Simulation summary

formula & space group & case & functional & remark & result \\
\hline
Ge$_{11}$SiC$_4$ & No. 6 & point defect N$_{\mathrm{C}}$ (site 1 of 4), substituted fraction x = 1/8 & r²SCAN & - & theoretical ε(lowest unoccupied) − ε(highest occupied) 0.000 eV \\
Y$_2$Sc$_5$N$_7$ & No. 71 & point defect Pb$_{\mathrm{Y}}$, substituted fraction x = 1/4 & HSE06 & doubtful: a missing or small moment may come from starting with too little spin, or none & theoretical ε(lowest unoccupied) − ε(highest occupied) 0.000 eV \\
K16Au4TeCl11 & I4/mmm & - & M11 & - & theoretical ε(lowest unoccupied) − ε(highest occupied) 5.584 eV; maximum local spin moment 0.551 Bohr magnetons \\
GdSiO & No. 12 & point defect v$_{\mathrm{Si}}^{×}$, supercell of 24 atoms & r²SCAN & - & theoretical ε(lowest unoccupied) − ε(highest occupied) 0.000 eV \\